DFT results

crystal & space group & functional & result \\
\hline
cubic F12 Li3 Na1 Ni4 & Im$\bar{3}$ & r²SCAN+U shifted to the HSE06 gap & refractive index extrapolated to infinite wavelength 1.49; electronic dielectric constant 2.23; refractive index n (λ = 589 nm) 1.50; V$_d$ 70; direct optical absorption onset E$_{onset}$ at 1 μm⁻¹ 6.56 eV; calculated E$_{onset}$ − E$_g$ 0.20 eV \\
tetragonal As2 Au1 Ge1 & I$\bar{4}$2d & DFT-HSE06 & calculated electronic band gap E$_g$ with SOC included 0.00 eV \\
orthorhombic Au1 Pd14 Zn1 & Amm2 & DFT-r2SCAN & N(E$_F$) 1.08 per eV per atom \\
tetragonal B2 Ti1 W2 & P4/mbm & DFT-r2SCAN & plasma energy ħω_p 3.61 eV; rms Fermi velocity ⟨v_F²⟩^(1/2) 5.53 ×10⁵ m/s; product of electrical resistivity ρ and carrier mean free path λ 21.6 ×10⁻¹⁶ Ω m²; minimum plasma energy ħω_p 3.40 eV; ω$_p$,max 3.99 eV; resistivity–mean free path product along the best axis 18.6 ×10⁻¹⁶ Ω m² \\
triclinic C$_8$H$_6$N$_2$O$_2$ & P$\bar{1}$ & r²SCAN+rVV10 & K$_0$ 16 GPa \\
orthorhombic Ge2 La1 Pd1 & Immm & DFT-r2SCAN & ρ × λ (worst axis) 37.1 ×10⁻¹⁶ Ω m² \\
orthorhombic Gd4 Mo4 O11 & Pbam & DFT-HSE06 & largest magnitude of the magnetisation integrated over one Gd-centred atomic sphere 6.88 μB; largest magnitude of the magnetisation integrated over one Mo-centred atomic sphere 1.07 μB \\
monoclinic Br6 K1 Sr1 Ti1 & Cc & r²SCAN+U+rVV10 & electron effective mass along a 6.8 m₀; effective electron mass in the b direction 20 m₀ \\